crystal; space group; case; functional; remark; result
TaSiC2; #156; biaxially strained by +1.6% in the (0001) plane; PET-MAD-S 1.6 (machine-learned potential); -; "energy relative to the unstrained cell 5.589 meV/atom; mean in-plane stress, positive in tension 4.496 GPa"
Ag3POSe3; #8; -; SevenNet-0 (machine-learned potential); without LO-TO splitting; highest zone-center phonon frequency 945 cm⁻¹
Na2Pt3O4; #71; -; LAK; doubtful: it includes the strain energy of another functional's geometry; formation energy -1.1 eV per atom
hexagonal close-packed tantalum; -; -; AM05; -; "density of states within about 0.2 eV of the Fermi level 1.280 states/eV per atom; mean Fermi velocity 4.874 10⁵ m/s"
HfRhIn5; P4/mmm; at 1 GPa; LDA; -; volume 20 Å³ per atom
RhCu2Al4; #65; biaxially strained by +2% in the (001) plane; optB86b-vdW; -; calculated band gap 0.0 eV
HfIn2F8; #12; -; DD-RSH-CAM; -; calculated smallest direct gap 6.839 eV
Ta2W3Mo2; #166; -; HSE; -; volume 16 Å³ per atom
Ba2Pd4As3Sb; #115; -; LDA; doubtful: it includes the strain energy of another functional's geometry; formation energy -0.8 eV per atom
Ru3CoCu6Al2; #8; -; PET-OMat-S (machine-learned potential); -; bulk modulus 169 GPa
Ag2ZnF4; #139; -; LDA; -; calculated band gap 0.6 eV
DyRu2Pb2; #139; -; PET-OMat-S (machine-learned potential); -; formation energy 0.3 eV per atom